DFT results

1. 4H-SiC, Gd-for-C substitution, on the 2a site with 4 Si neighbours at a mean 1.89 Å, with the pure elements as reservoirs: r2SCAN with HSE06 band edges (remark: not converged with the cell's size; the guest's 4f shell is frozen; not checked against measurements) ΔH<sub>f</sub> (E<sub>F</sub> = E<sub>VBM</sub> + E<sub>g</sub>/2) 9.55 eV, favored charge state for the Fermi level at the gap center 2 e
2. zinc-blende AlAs in #216, Te-for-As substitution, with the pure elements as reservoirs: r2SCAN with HSE06 band edges (remark: not checked against measurements) ΔH<sub>f</sub> (E<sub>F</sub> = E<sub>VBM</sub> + E<sub>g</sub>/2) 0.44 eV, favored charge state for the Fermi level at the gap center 1 e
3. α-GeSe in Pnma, Sn on Se's site, with the pure elements as reservoirs: rev-vdW-DF2 with HSE06 band edges (remark: not checked against measurements) ΔH<sub>f</sub> (E<sub>F</sub> = E<sub>VBM</sub> + E<sub>g</sub>/2) 1.88 eV, favored charge state for the Fermi level at the gap center 0.00 e
4. B<sub>4</sub>C in #8, O-for-C substitution, on the 2a site with 4 B neighbours at a mean 1.56 Å, with the pure elements as reservoirs: rev-vdW-DF2 with HSE06 band edges (remark: not checked against measurements) ΔH<sub>f</sub> (E<sub>F</sub> = E<sub>VBM</sub> + E<sub>g</sub>/2) -1.67 eV, favored charge state for the Fermi level at the gap center 0.00 e
5. polar orthorhombic HfO<sub>2</sub> in #29, Si-for-O substitution, on the 4a site with 3 Hf + 1 O neighbours at a mean 2.21 Å, with the pure elements as reservoirs: rev-vdW-DF2 with HSE06 band edges (remark: an unsure finite-size correction; not checked against measurements) ΔH<sub>f</sub> (E<sub>F</sub> = E<sub>VBM</sub> + E<sub>g</sub>/2) 8.42 eV, favored charge state for the Fermi level at the gap center 6 e
6. tungstenite (WS<sub>2</sub>) in #194, Ga-for-W substitution, with the pure elements as reservoirs: rev-vdW-DF2 with HSE06 band edges (remark: a lower state may be missing; not checked against measurements) ΔH<sub>f</sub> (E<sub>F</sub> = E<sub>VBM</sub> + E<sub>g</sub>/2) 4.27 eV, favored charge state for the Fermi level at the gap center -1 e
7. zinc-blende InSb in #216, As-for-Sb substitution, with the pure elements as reservoirs: rev-vdW-DF2 with HSE06 band edges (remark: an unsure finite-size correction; not checked against measurements) ΔH<sub>f</sub> (E<sub>F</sub> = E<sub>VBM</sub> + E<sub>g</sub>/2) -0.28 eV, favored charge state for the Fermi level at the gap center 0.00 e
8. h-BN, Sc-for-B substitution, with the pure elements as reservoirs: HSE06 (remark: a hybrid suits this metal reservoir poorly; not checked against measurements) ΔH<sub>f</sub> (E<sub>F</sub> = E<sub>VBM</sub> + E<sub>g</sub>/2) 2.64 eV, favored charge state for the Fermi level at the gap center 0.00 e, formation energy in the +1 charge state with the Fermi level at the valence band maximum 2.28 eV, formation energy in the 0 charge state with the Fermi level at the valence band maximum 2.64 eV, formation energy in the -1 charge state with the Fermi level at the valence band maximum 7.65 eV